First-principles data

compound & symmetry & system & functional & remark & result \\
\hline
bare W(110) & - & reaction HfCp(OMe)3 → C8H13HfO3* + H* (by C-H scission; HfCp(OMe)3 = (cyclopentadienyl)trimethoxohafnium) at a full inhibitor layer of butanethiol (bound by BuSH → C4H9* + S* + ½ H2; 2.7 per nm²), 1.48 nm² cell, gas at 10 Pa & transition-state theory on optB88-vdW//r2SCAN+rVV10 & not checked against measurements; assumes that the H is carried off; with estimated vibrations & log10 of net reaction events per site per second at 150 °C, disregarding competing reactions -6.3; log10 of net reaction events per site per second at 250 °C, disregarding competing reactions -6.5; log10 of net reaction events per site per second at 350 °C, disregarding competing reactions -6.6 \\
OH-covered Cu2O(100) (5.6 bridging OH per nm²), a model for native Cu oxide & - & reaction TiCl4 → TiCl3* + Cl* (with one of the surface's OH pulled off it and onto the Ti, so that the unit has no bond to the surface), 1.43 nm² cell & r2SCAN+rVV10 & a product has no bond to the surface, and might desorb & Ti–O bond length of the newly formed bond in the product 1.73 angstrom; Cl–Cu bond length of the newly formed bond in the product 2.15 angstrom \\
gaseous TiCl3(NEtMe) & - & name: trichloro(ethylmethylamido)titanium & r2SCAN-D4//ωB97X-D3(BJ) & not checked against measurements & vertical IP 8.96 eV; EA (vertical) 1.18 eV; electron affinity E(optimized neutral) − E(optimized anion) 1.75 eV; vertical detachment energy of the anion 2.04 eV \\
hafnium copper germanide Hf2CuGe4 & Cmcm, orthorhombic & r2SCAN structure, axes c < a < b & r2SCAN + spin-orbit coupling + Boltzmann transport with a constant mean free path & the same calculation in r2SCAN missed its lab check; so anisotropic that a polycrystal's value can lie far from the mean & 295 K Hall concentration (unsigned, from the mean Hall coefficient) 0.735 ×10²² cm⁻³; μH(295 K) per nm of mean free path 3.57 cm² V⁻¹ s⁻¹ \\
Si & Fd-3m & In on Si's site at the 90° Shockley partial, Burgers vector 1/6⟨112⟩, line along ⟨110⟩, glide plane (111), core structure: glide set, with the double-period reconstruction, one defect per 15.4 Å of line & r2SCAN & - & d_min(In–X) in bulk, X = any neighboring atom, charge state -1 2.51 angstrom; Löwdin charge of In in the bulk, charge state -1 -0.07 e \\
the gas-phase dissociative ionization e⁻ + Ti(NMe2)2(OH)2 → Ti(NMe2)2(OH)⁺ + OH + 2 e⁻ & - & - & ωB97M-V//ωB97X-D3(BJ) & not checked against measurements & 0 K thermochemical limit for the reaction 10.83 eV \\
vacuum-separated HfO2 (-111) slab containing 6 cation layers and constructed from the monoclinic structure (space group P21/c) & - & bare, doped with 2 Dy for Hf and 1 O vacancy per 44 Å² cell, dopants in the middle layers & r2SCAN on r2SCAN+rVV10 geometries & not checked against measurements & solution energy (taking up bixbyite Dy2O3 and giving off monoclinic HfO2) 0.805 eV per Dy; absolute change on doping in the vacuum-level difference between the two faces 0.51 eV \\
SiMe3(OMe) adsorbed on bare Ir(111) & - & coverage 0.98 per nm², intact & r2SCAN+rVV10 & - & Q_Bader(adsorbate), net 0.05 e; work function change upon adsorption -1.32 eV \\
body-centred cubic Mo(001) / Cl / body-centred cubic Mo(001) stack with Cl at 6.7 × 10¹⁴ cm⁻² & - & listed from the bottom up, close-packed rows parallel & LAK + Landauer transport & the same calculation in r2SCAN missed its lab check on sharp joins of pure metals; an idealized interface & specific resistance (resistance × area) 1.39 fΩ m²; average probability of electron reflection 62.6 %; areal Landauer conductance 0.4516 ×10¹⁵ S/m² \\
aqueous conversion of [CoCl2(H2O)4] (octahedral, quartet) to [CoCl2(H2O)2] (tetrahedral, quartet) & - & balanced by liquid water & PBE0-D3(BJ)/SMD//B3LYP-D4 with no outer waters & not checked against measurements & change in standard Gibbs free energy at 25 °C -9.2 kJ/mol \\
InGaZnO4 in the R3m structure with 11.1% Si occupancy of the Ga positions (dopant density 1.4×10²¹ cm⁻³) & - & crystal with Ga and Zn in separate layers, periodic array of neutral dopants, at the undoped r2SCAN lattice, no spin-orbit coupling & r2SCAN & the same calculation in HSE06 missed its lab check & rigid-band optical mass m*_opt along c of the undoped crystal at matched electron density 0.519 m0; optical effective mass perpendicular to the c axis (undoped host, rigid bands, same electron concentration) 0.444 m0 \\
fragmentation of an isolated Fe(CO)3 molecule into Fe(CO)2⁻ and CO upon electron attachment & - & - & PBE0-D3(BJ)//ωB97X-D3(BJ) & not checked against measurements; a ground state's spin is unsure & 0 K thermochemical limit for the reaction 0.47 eV \\
magnesium monoxide & - & H–H complex (H_{i}–H_{i}), charge -1, spin 1/2, about D2h symmetry, nucleus: Mg with 2 H at 1.76 Å and 4 O at 2.03 to 2.14 Å, 1.76 Å from the atom with the most spin, mean of 2 alike & PBEsol on HSE06 geometries & this charge is never the stable one; the sign means little, as η is near 1 & ²⁵Mg quadrupolar coupling constant CQ -5.00 MHz \\
cyclic fragment cyclo[CCHCHCHCHCH] on Ru/Si-terminated RuSi(110) with CsCl-type structure & - & - & rev-vdW-DF2 & - & adsorbate net charge from Bader charge analysis -0.79 e; adsorbate-induced work function change, one adsorbate per 0.97 nm² -0.79 eV; highest-frequency harmonic mode of the adsorbate 3102 cm⁻¹ \\
a-SiO2 (4.1 OH/nm²) & - & reaction O-[C3H9Si]* + RuCp2 → O-Ru(C5H5)* + [C3H9Si]C5H5 (RuCp2 = bis(cyclopentadienyl)ruthenium) at a full inhibitor layer of (dimethylamino)trimethylsilane (bound by SiMe3(NMe2) + H* → SiC3H9* + C2H7N; 2.8 per nm²), 1.45 nm² cell & rev-vdW-DF2//r2SCAN+rVV10 & not checked against measurements; one patch of a glass that a learned potential made; the slab has a lower form & reaction energy from the separated reactants to the adsorbed products 2.47 eV; reaction energy from the separated reactants to the separated products 3.55 eV \\
In-Zn-O in the amorphous phase (In:Zn at. ratio 1:2) & - & Zn atom (neighbours O at 1.86, 1.94, 1.98 and 2.23 Å; nearest metal Zn at 2.79 Å; 2.59 Å from the defect) at interstitial H (charge +1; as a hydroxyl; nearest metals Zn at 2.4 Å, Zn at 2.6 Å, Zn at 2.6 Å, In at 2.7 Å and Zn at 2.8 Å) & HSE06 ΔSCF on r2SCAN geometries & not checked against measurements; a learned potential made the glass; without the cell's charged background, about 0.2 eV higher per unit of positive charge & ΔBE(Zn 2p) relative to the Zn mean in the defect-free film 0.55 eV \\